DFT results

## tetragonal NaZnAs [P4/nmm]
r2SCAN results
electronic contribution to the dielectric constant: 9.25
ε_0 − ε_∞: 8.11
optical index n: 3.04
birefringence δ: 0.551
below-gap reflectance: 0.255
electronic polarizability volume: 10.6 Å³ per formula unit

## orthorhombic BaCr2O4 [Pmmn]
HSE06 results
electronic contribution to the dielectric constant: 4.06
optical index n: 2.01
birefringence δ: 0.111
below-gap reflectance: 0.113
electronic polarizability volume: 11.4 Å³ per formula unit